Computed values

Compound & Symmetry & Theory & PBEsol Reuss bulk modulus K$_{R}$ at 300 K [GPa] \\
\hline
AgLaO$_{2}$ & R$\bar{3}$m, no. 166 & PBEsol, Reuss's bound at 300 K & 99 \\
NaCa3SbO6 & R-3c & PBEsol, Reuss's bound at 300 K & 89 \\
ThSiO4 & I41/amd & PBEsol, Reuss's bound at 300 K & 167 \\
O$_{6}$Rb$_{2}$SrTe$_{2}$ & R$\bar{3}$, no. 148 & PBEsol, Reuss's bound at 300 K & 29.3 \\
cubic Laves phase Be$_{2}$Nb & - & PBEsol, Reuss's bound at 300 K & 156 \\
As$_{3}$Mo$_{3}$Na$_{2}$ & P$\bar{6}$m2, no. 187 & PBEsol, Reuss's bound at 300 K & 32 \\
CaPbSr & Pnma, no. 62 & PBEsol, Reuss's bound at 300 K & 27.6 \\
BaCsOs$_{4}$P$_{4}$ & P4/mmm, no. 123 & PBEsol, Reuss's bound at 300 K & 62 \\